First-principles data

With r2SCAN+SOC, we obtain for an ultrathin sheet of AgCdSb3 (I4mm) (1 layer) (remark: doubtful: it includes the strain energy of another functional's geometry) a formation enthalpy of 0.22 eV atom⁻¹.
With MACE-MPA-0 (machine-learned potential), we obtain for the (0 0 1) orthorhombic Ag2SO4 surface (Fddd) (15.3 Å film) a γ_surf of 0.28 J m-2.
Calculations on the (0 1 0) ordered Mo0.75W0.25Si2 surface (Immm) (11.8 Å film) with rSCAN (remark: doubtful: it includes the strain energy of another functional's geometry) yield a γ_surf of 2.45 J m-2.
With GGA-PBEsol, we obtain for the (11-20) VGe2Sb surface (R3m) (3.6 Å film) an E_vac − E_VBM of 4.78 eV.
Calculations on the (0 0 1) InCl surface (Cmcm) (9.0 Å film) with r2SCAN meta-GGA yield a calculated band-gap energy of 2.16 eV.
Calculations on the (1 1 0) Heusler MnRh2Ge surface (Fm-3m) (6.4 Å film) with r2SCAN meta-GGA yield a N(E) within ~0.2 eV of EF of 0.565 states/eV per atom, a spin polarization ratio near the Fermi energy of -0.57 % and a maximum site-projected spin moment of 4.167 μB.
With DFT-LDA, we obtain for a sheet of 3R-MoSe2 (R3m) (3 layers) a directionally averaged hole effective mass (harmonic mean) of 0.948 m0.
Calculations on the (10-10) surface of wurtzite MgO (P63mc) (11.4 Å film) with HSE06 hybrid DFT yield a calculated min. direct gap of 4.491 eV. Measurements on bulk MgO (rock-salt, Fm-3m) find a band gap of 7.8 eV (approximate).
With DFT-LDA, we obtain for LiBiHf2O6 (R3) a formation enthalpy of -3.06 eV atom⁻¹.
Calculations on Mg3Al3Cd (Cm) with DFT-LDA yield a volume of 18.7 Å^3/atom.
With SevenNet-l3i5 (machine-learned potential), we obtain for the (1 1 0) VCoCuAl surface (P4mm) (5.9 Å film) a γ_surf of 1.91 J m-2.
With GGA-PBEsol, we obtain for a neutral Ni-on-Pd antisite in PdNiP (P31m) (27-atom cell) a N(E) within ~0.4 eV of EF of 0.549 states/eV per atom.
Calculations on a Te-on-Cl substitution in Li2ZnCl4 (I41/amd) (1 in 16) with mBJ (remark: doubtful) yield a total spin moment ms of the cell of 1 μB and a maximum site-projected spin moment of 0.501 μB.
With PW91, we obtain for the (1 1 0) FePtGa2 surface (P4/mmm) (4.2 Å film) (remark: doubtful) a N(E) within ~0.2 eV of EF of 1.505 states/eV per atom.
With PET-OMat-S (machine-learned potential), we obtain for a neutral Sb-on-Fe antisite in FeNi6Sb (P4/mmm) (32-atom cell, from the pure elements) an energy of formation of -0.05 eV.
With r2SCAN meta-GGA, we obtain for Ta2W3Mo2 (Fmm2) (remark: doubtful: it includes the strain energy of another functional's geometry) a formation enthalpy of -0.05 eV atom⁻¹.